Calculated properties

Compound & Space group & System & Theory & Volume [Å³ per atom] \\
\hline
Rb3Ca2Cl7 & I4/mmm & +2% biaxial strain in the (110) plane & PET-MAD-S 1.6 (machine-learned potential) & 33.1 \\
hexagonal SnGa$_2$NiO$_6$ & P$\bar{6}$m2 & - & optB88-vdW & 11.7 \\
tetragonal Sn$_4$PbSe$_5$ & I4/mmm & - & DFT-PBEsol & 26.8 \\
trigonal GeSi$_3$C$_4$ & P3m1 & - & DFT-PBEsol & 10.7 \\
tetragonal Cu$_4$PtPdCo$_2$ & P4mm & - & CHGNet 0.3.0 (machine-learned potential) & 12.6 \\
Cu4ClI3 & Cm & at 0.5 GPa & GFN1-xTB (tight binding) & 27.2 \\
orthorhombic In$_4$PAs$_3$ & Cmm2 & +1.2% (100) biaxial strain & GFN1-xTB (tight binding) & 28.0 \\
orthorhombic GeSc$_2$Se$_2$Te$_2$ & Imm2 & under 2 GPa pressure & PET-MAD-S 1.6 (machine-learned potential) & 25.6 \\
cubic titanium orthosilicate (TiSiO$_4$) & F$\bar{4}$3m & under 2 GPa pressure & DFT-PBEsol & 20.3 \\
orthorhombic Sn$_4$CdBa$_3$O$_{12}$ & Pmm2 & - & MACE-MPA-0 (machine-learned potential) & 14.2 \\
rhombohedral Ga$_2$PAs & R3m & - & DFT-PBE & 22.7 \\
orthorhombic Zn$_5$Mg$_3$Y$_2$ & Amm2 & - & optB88-vdW & 20.1 \\
tetragonal Sn$_3$GeO$_8$ & I$\bar{4}$2m & - & rigid-ion Morse (force field) & 11.2 \\
tetragonal AlIn$_5$N$_6$ & P$\bar{4}$m2 & +0.75% (001) biaxial strain & GFN1-xTB (tight binding) & 16.5 \\
trigonal Ga$_6$P$_5$As & P3m1 & +2% (0001) biaxial strain & revPBE & 22.9 \\
trigonal TiTa$_2$C$_3$ & P$\bar{3}$m1 & -1.2% axial strain in the [0001] direction & CHGNet 0.3.0 (machine-learned potential) & 10.9 \\